{"formula": "B_Si substitutional defect at the coincidence interface formed by the Si-terminated (111) surfaces of CoSi2 and zinc-blende SiC", "case": "substitution at the most open Si site, coverage one solute per 1.10 nm², 9 and 13 surface cells matched, relative rotation 13.9°, SiC strained 1.5% and 1.5%", "xc": "r²SCAN", "remark": "not checked against measurements; an idealized interface, with no sites tried inside the SiC", "energy change on moving the solute from a substitutional site in bulk CoSi2 to the segregation site [eV]": -0.68}
{"formula": "Cl substituting for Si at the coincidence interface of Si-terminated CoSi2(111) with β-Si3N4(0001)", "case": "substituting for Si 0.5 Å from the interface plane, one solute atom per 0.49 nm², matched at 4:1 surface cells, rotated by 0°, Si3N4 strained by -1.2% and -1.2%", "xc": "r²SCAN", "remark": "not checked against measurements; an idealized interface, with no sites tried inside the Si3N4", "energy change on moving the solute from a substitutional site in bulk CoSi2 to the segregation site [eV]": 0.04}
{"formula": "Si substituting for Co at the coincidence interface of Si-terminated CoSi2(111) with bcc Ta(110)", "case": "one antisite atom per 1.22 nm², matched at 5:8 surface cells, rotated by 24.7°, Ta strained by 0.5% and -1.5%", "xc": "GGA-PBEsol", "remark": "not checked against measurements; an idealized interface, with no sites tried inside the Ta", "minimum segregation energy over all sites, relative to a substitutional site in bulk CoSi2 (negative if bound) [eV]": -0.29}
{"formula": "Cl substituting for Si at the coincidence interface of Si-terminated CoSi2(111) with two sheets of graphene", "case": "substituting on the most compressed Si site, one solute atom per 1.10 nm², matched at 3:7 surface cells, rotated by 10.9°, graphene strained by 0.1% and 0.1%", "xc": "r2SCAN+rVV10", "remark": "not checked against measurements; an idealized interface, with no sites tried inside the graphene", "energy change on moving the solute from a substitutional site in bulk CoSi2 to the segregation site [eV]": -0.35}
{"formula": "Si substituting for Co at the coincidence interface of Si-terminated CoSi2(111) with N-terminated WC-type TaN(0001)", "case": "antisite substitution for Co at a distance of 1.4 Å from the interface plane, one antisite per 0.86 nm², 7:12 surface-cell coincidence, 10.9° rotation, strain on TaN -2.2% and -2.2%", "xc": "r²SCAN", "remark": "not checked against measurements; an idealized interface, with no sites tried inside the TaN; a lower structure may exist; the clean interface may be only metastable", "energy change on moving the solute from a substitutional site in bulk CoSi2 to the segregation site [eV]": 0.04}
{"formula": "C_Si at the Σ3 (112)[1-10] STGB in fluorite-structured CoSi2", "case": "solute swapped for a Si atom 1.2 Å from the plane of the boundary, one per 1.04 nm² of boundary area", "xc": "r²SCAN", "remark": "not checked against measurements", "energy change on moving the solute from a substitutional site in bulk CoSi2 to the segregation site [eV]": -0.88}